{"compound": "Mo3N2(10-17) surface", "space_group": "R-3m, rhombohedral", "method": "DFT-r2SCAN", "work function [eV]": 4.2}
{"compound": "Ni5Be4Si2(100) surface", "space_group": "Immm, orthorhombic", "system": "spin-paired calculation", "method": "DFT-r2SCAN", "surface energy [J/m²]": 2.2}
{"compound": "BaSrRu4As4", "space_group": "P4/mmm, tetragonal", "method": "DFT-r2SCAN", "energy of formation [eV per atom]": -0.8}
{"compound": "Ti2Ga2Al5(001) surface", "space_group": "I4/mmm, tetragonal", "method": "the study of adsorption in HSE06+D4 (starting from r2SCAN's structures)", "adsorption energy of Cl by HSE06+D4 [eV]": -1.23}
{"compound": "GdSb17As6S36", "space_group": "Pm, monoclinic", "method": "r2SCAN+rVV10", "energy of formation [eV per atom]": -0.3}
{"compound": "manganese disilicide (MnSi2)", "space_group": "P6222, hexagonal", "method": "DFT-r2SCAN", "shear modulus [GPa]": 114, "Young's modulus [GPa]": 289}
{"compound": "MnFe2Co3", "space_group": "P-3m1, trigonal", "method": "DFT-r2SCAN", "root-mean-square Fermi velocity [10⁵ m/s]": 7.57, "plasma frequency along a [eV]": 4.16, "plasma frequency along b [eV]": 4.16, "plasma frequency along c [eV]": 4.77}
{"compound": "NiAu7", "space_group": "Fm-3m, cubic", "method": "DFT-r2SCAN", "net moment [μB per atom]": 0.0}